Computed values

formula	symmetry	system	functional	remark	result
α-quartz silicon(IV) oxide	-	defect pair of Sn on the Si site and F in an interstitial position, ground-state configuration in each charge state	HSE06 hybrid DFT	not checked against measurements	defect relaxation volume for q = 0 32.8 Å³
sapphire (aluminium oxide)	-	defect pair of N on the O site and Zn on the Al site, ground-state configuration in each charge state	r2SCAN meta-GGA	not checked against measurements	Ω$_{rel}$ for q = -1 with E$_F$ at the valence-band maximum 7.4 Å³; relaxation volume in charge state -1 with the Fermi level at the conduction band minimum -0.5 Å³
w-aluminium nitride	-	defect pair of Be on the Al site and Ca on the Al site, ground-state configuration in each charge state	DD-r2SCAN	not checked against measurements	defect relaxation volume for q = 0 6.1 Å³; slope of the defect formation energy versus biaxial strain in the (001) plane (tensile positive) for charge state 0 -104 meV/%; lowest slope of formation energy vs. tensile strain among defect orientations, uniaxial stress along [100], charge 0 -113 meV/%; dE_f/dε for uniaxial stress ∥ [100] (ε > 0 in tension, q = 0, max. over orientations) 62 meV/%
c-boron nitride	-	defect pair of C on the N site and Si on the B site, ground-state configuration in each charge state	r2SCAN meta-GGA	not checked against measurements	Ω$_{rel}$ for q = +1 with E$_F$ at the valence-band maximum 8.6 Å³; relaxation volume in charge state +1 with the Fermi level at the conduction band minimum 9.1 Å³; ∂E^f/∂ε$_{biax}$, (001) plane, tensile ε > 0, q = +1, E$_F$ = VBM -329 meV/%; strain derivative of the defect formation energy for uniaxial stress along [110] (tensile strain positive), charge state +1, E$_F$ at the VBM, minimum over defect orientations -185 meV/%; maximum strain derivative of the defect formation energy over orientations, uniaxial tension along [110], charge state +1, Fermi level at the VBM -146 meV/%
4H-carborundum	-	defect pair of Ti on the Si site and N in an interstitial position, ground-state configuration in each charge state	r2SCAN meta-GGA	the spin is unsure; not checked against measurements	Ω$_{rel}$ for q = +1 with E$_F$ at the valence-band maximum 14.0 Å³; relaxation volume in charge state +1 with the Fermi level at the conduction band minimum 14.4 Å³; ∂E^f/∂ε$_{biax}$, (001) plane, tensile ε > 0, q = +1, E$_F$ = VBM -239 meV/%; strain derivative of the defect formation energy for uniaxial stress along [100] (tensile strain positive), charge state +1, E$_F$ at the VBM, minimum over defect orientations -102 meV/%; maximum strain derivative of the defect formation energy over orientations, uniaxial tension along [100], charge state +1, Fermi level at the VBM -83 meV/%
monoclinic HfO2	P21/c	interstitial Rh, in its lowest form at each charge	DD-r2SCAN	not checked against measurements	Ω$_{rel}$ for q = -1 with E$_F$ at the valence-band maximum 9.9 Å³; relaxation volume in charge state -1 with the Fermi level at the conduction band minimum 8.7 Å³; ∂E^f/∂ε$_{biax}$, (001) plane, tensile ε > 0, q = -1, E$_F$ = VBM -219 meV/%; formation energy change per unit tensile strain under [100] uniaxial stress, q = -1, E$_F$ at the valence band maximum -84 meV/%
ZB indium monophosphide	-	defect pair of O on the P site and Sn on the In site, ground-state configuration in each charge state	DD-r2SCAN	the pair may not be bound	Ω$_{rel}$ for q = +2 with E$_F$ at the valence-band maximum -7.7 Å³; relaxation volume in charge state +2 with the Fermi level at the conduction band minimum 20.4 Å³; lowest (most negative or least positive) strain derivative of the formation energy among defect orientations, (001) biaxial tension, charge state +2, Fermi level at the valence band maximum 18 meV/%; largest (most positive) strain derivative of the formation energy among defect orientations, (001) biaxial tension, charge state +2, Fermi level at the valence band maximum 38 meV/%; strain derivative of the defect formation energy for uniaxial stress along [110] (tensile strain positive), charge state +2, E$_F$ at the VBM, minimum over defect orientations -19 meV/%; maximum strain derivative of the defect formation energy over orientations, uniaxial tension along [110], charge state +2, Fermi level at the VBM 43 meV/%
monoclinic gallia	-	defect pair of Ca on the Ga site and Li on the Ga site, ground-state configuration in each charge state	DD-r2SCAN	not checked against measurements	Ω$_{rel}$ for q = -2 with E$_F$ at the valence-band maximum 12.8 Å³; relaxation volume in charge state -2 with the Fermi level at the conduction band minimum -1.6 Å³
monoclinic ZrO2	P21/c	F on O's site next to Nb on Zr's site, in its lowest form at each charge	HSE06 hybrid DFT	not checked against measurements	Ω$_{rel}$ for q = +1 with E$_F$ at the valence-band maximum -1.5 Å³; relaxation volume in charge state +1 with the Fermi level at the conduction band minimum -2.1 Å³
HfSiO4	I41/amd	C on O's site next to a vacancy of O, in the lowest form on its migration path	r2SCAN meta-GGA	a rival form or path lies close; not checked against measurements	Ω$_{rel}$ for q = -2 with E$_F$ at the valence-band maximum 5.2 Å³; relaxation volume in charge state -2 with the Fermi level at the conduction band minimum -2.7 Å³
ZnTe (zinc telluride)	F$\bar{4}$3m	P on the Te site, ground-state configuration in each charge state	DD-r2SCAN	not checked against measurements	Ω$_{rel}$ for q = -1 with E$_F$ at the valence-band maximum -21.0 Å³; relaxation volume in charge state -1 with the Fermi level at the conduction band minimum -37.9 Å³; ∂E^f/∂ε$_{biax}$, (001) plane, tensile ε > 0, q = -1, E$_F$ = VBM 61 meV/%; formation energy change per unit tensile strain under [110] uniaxial stress, q = -1, E$_F$ at the valence band maximum 30 meV/%
zinc-blende GaAs	F-43m	Ga on As's site next to Mg on Ga's site, in its lowest form at each charge	HSE06 hybrid DFT	-	Ω$_{rel}$ for q = -1 with E$_F$ at the valence-band maximum 12.3 Å³; relaxation volume in charge state -1 with the Fermi level at the conduction band minimum -6.4 Å³; ∂E^f/∂ε$_{biax}$, (001) plane, tensile ε > 0, q = -1, E$_F$ = VBM -64 meV/%; strain derivative of the defect formation energy for uniaxial stress along [110] (tensile strain positive), charge state -1, E$_F$ at the VBM, minimum over defect orientations -68 meV/%; maximum strain derivative of the defect formation energy over orientations, uniaxial tension along [110], charge state -1, Fermi level at the VBM 5 meV/%